Calculated properties

CrNaSe2 (#166), +1.5% shear strain between [0001] and [1-100] | PW91 | highest spin moment of any atom: 3.033 μ_B | total energy per atom referenced to zero strain: 0.373 meV per atom | shearing stress (τ): 0.376 GPa [experiment: unstrained CrNaSe2 (R-3m): ordered moment 2.36 μB (for Cr, powder neutron diffraction)]
Cs2NiO2 (I4/mmm), -2.4% biaxial strain in the (001) plane | HSEsol | highest spin moment of any atom: 1.386 μ_B
O1-cobalt(IV) oxide | LDA+U | highest spin moment of any atom: 1.076 μ_B
V3NbS8 (#12) | HSEsol | highest spin moment of any atom: 1.502 μ_B